Calculations on the complex formed by lithium replacing gallium and fluorine replacing oxygen in beta-Ga2O3 (C2/m) (charge +1, spin 1, on the Ga site with 4 O at a mean 1.84 Å and the O site with 3 Ga at a mean 1.91 Å, about Cs symmetry, nucleus: F with 1 Li at 1.88 Å and 2 Ga at 2.04 Å, part of the defect, 3.02 Å from the atom with the most spin) with PBEsol on HSE06 geometries (remark: in a test radical the isotropic part was over 25% off the all-electron value) yield an isotropic ¹⁹F hyperfine coupling constant of -2.79 MHz and an anisotropic hf coupling A_aniso of ¹⁹F (A∥ = A_iso + 2A_aniso) of 3.27 MHz.
Calculations on the complex formed by magnesium replacing titanium and fluorine replacing oxygen in anatase TiO2 (charge 0, spin 1/2, about C2v symmetry, nucleus: F with 1 Mg at 2.08 Å and 2 Ti at 2.08 Å, part of the defect, 4.25 Å from the atom with the most spin) with DD-PBE0 on HSE06 geometries (remark: this charge is never the stable one) yield an isotropic ¹⁹F hyperfine coupling constant of -0.08 MHz, an anisotropic hf coupling A_aniso of ¹⁹F (A∥ = A_iso + 2A_aniso) of 0.79 MHz and a net spin within the atom's Voronoi cell of 0.000 electrons.
With HSE06 hybrid DFT, we obtain for the complex formed by fluorine replacing oxygen and fluorine replacing oxygen in theta-Al2O3 (C2/m) (charge -1, spin 1/2, on the O site with 3 Al at a mean 1.83 Å and the O site with 3 Al at a mean 1.79 Å, about C1 symmetry, nucleus: F with 3 Al at 1.96 to 2.02 Å and 1 F at 2.14 Å, part of the defect, 1.98 Å from the atom with the most spin) (remark: in a test radical the isotropic part was over 25% off the all-electron value) an isotropic ¹⁹F hyperfine coupling constant of 171 MHz and an anisotropic hf coupling A_aniso of ¹⁹F (A∥ = A_iso + 2A_aniso) of 22.7 MHz.
Calculations on the complex formed by yttrium replacing zirconium and fluorine replacing oxygen in monoclinic ZrO2 (P21/c) (charge +1, spin 1/2, on the O site with 3 Zr at a mean 2.09 Å, about C1 symmetry, nucleus: F with 2 Zr at 2.13 to 2.29 Å and 1 Y at 2.23 Å, part of the defect, 2.82 Å from the atom with the most spin) with PBEsol on HSE06 geometries (remark: in a test radical the isotropic part was over 25% off the all-electron value) yield an isotropic ¹⁹F hyperfine coupling constant of 2.52 MHz and an anisotropic hf coupling A_aniso of ¹⁹F (A∥ = A_iso + 2A_aniso) of 6.27 MHz.
Calculations on the complex formed by gallium replacing magnesium and fluorine replacing oxygen in MgO (Fm-3m) (charge +1, spin 1/2, about C4v symmetry, nucleus: F with 5 Mg at 1.95 to 2.21 Å, part of the defect, 2.55 Å from the atom with the most spin) with HSE06 hybrid DFT (remark: this charge is never the stable one; in a test radical the isotropic part was over 25% off the all-electron value) yield an isotropic ¹⁹F hyperfine coupling constant of 1023 MHz and an anisotropic hf coupling A_aniso of ¹⁹F (A∥ = A_iso + 2A_aniso) of 76.1 MHz.
With PBEsol on HSE06 geometries, we obtain for the complex formed by zinc replacing gallium and fluorine replacing nitrogen in wurtzite GaN (charge 0, spin 1/2, about C1 symmetry, nucleus: F with 2 Ga at 1.98 to 1.99 Å and 1 Zn at 2.20 Å, part of the defect, 2.64 Å from the atom with the most spin) (remark: this charge is never the stable one; in a test radical the isotropic part was over 25% off the all-electron value) an isotropic ¹⁹F hyperfine coupling constant of 1237 MHz and an anisotropic hf coupling A_aniso of ¹⁹F (A∥ = A_iso + 2A_aniso) of 79.0 MHz.
With DD-PBE0 on HSE06 geometries, we obtain for Mo on In's site next to interstitial F in bixbyite In2O3 (Ia-3) (charge 0, spin 1, on the In site with 6 O at a mean 2.19 Å, about C1 symmetry, nucleus: F with 1 Mo at 2.07 Å, 2 In at 2.23 to 2.31 Å and 2 O at 2.33 to 2.37 Å, part of the defect, 2.07 Å from the atom with the most spin) an isotropic ¹⁹F hyperfine coupling constant of 5.20 MHz, an anisotropic hf coupling A_aniso of ¹⁹F (A∥ = A_iso + 2A_aniso) of 12.6 MHz and a net spin within the atom's Voronoi cell of 0.028 electrons.
With DD-PBE0 on HSE06 geometries, we obtain for the complex formed by yttrium replacing hafnium and fluorine replacing oxygen in hafnon (HfSiO4) (charge -1, spin 1/2, about Cs symmetry, nucleus: F with 1 Si at 1.95 Å, 1 Hf at 2.34 Å and 1 Y at 2.34 Å, part of the defect, 1.95 Å from the atom with the most spin) (remark: this charge is never the stable one) an isotropic ¹⁹F hyperfine coupling constant of -4.22 MHz, an anisotropic hf coupling A_aniso of ¹⁹F (A∥ = A_iso + 2A_aniso) of 1.53 MHz and a net spin within the atom's Voronoi cell of 0.000 electrons.